DFT results

HISS predicts that Cr3Au5 [Cmmm] (remark: not the ground state) has a magnetization M of 1.72 Bohr magnetons per atom. r²SCAN predicts that Zr2Nb2Ta4SiGe3 [I4mm] (under uniaxial strain of +0.8% in the [001] direction) has a cell volume per atom of 17.9 Å^3/atom. rev-vdW-DF2 gives AuPSe2 [Pm] a lowest zone-center optical phonon frequency (negative if imaginary) of 22.90 cm^-1. LAK gives NaSbTe2 [Fdd2] (remark: doubtful: it includes the strain energy of another functional's geometry) an energy difference ΔE with respect to the C2/c ordered configuration of 3.531 meV atom⁻¹. DFT-LDA gives Y3Tl [Pm-3m] a cell volume per atom of 26.3 Å^3/atom. r²SCAN predicts that Ir3Ni3Cu [Cm] has a D(E) averaged from about 0.2 eV below to about 0.2 eV above EF of 1.304 states/eV per atom. optB88-vdW gives Mn4ZrFe5 [P4/mmm] (external pressure of 6 GPa) a magnetization M of 1.15 Bohr magnetons per atom. GGA-PBEsol gives Eu2Zn7Al [P-4m2] (under uniaxial strain of -1% in the [110] direction) a largest atomic spin magnetic moment of 6.723 μ_B, a strain energy per atom of 0.369 meV atom⁻¹ and a σ (uniaxial, tension positive) of -0.652 GPa. revTPSS predicts that NbRuIrCu [Pmmm] (-1.2% biaxial strain in the (001) plane) has a cell volume per atom of 14.0 Å^3/atom. HSE predicts that Sr4As2ClBr [Cmmm] (P2/m order with 62% unlike pairs) has a volumetric mass density of 4.094 g/cc and a ⟨dNN⟩ of 3.067 angstrom. HSE06@PBE predicts that orthorhombic silicon(IV) selenide [Ibam] (under biaxial strain of +3% in the (001) plane, other dimensions fixed) has a calculated direct band gap of 2.972 eV. GGA-PBEsol gives BeZnPb2As4 [P1] a calculated band gap of 0.00 eV.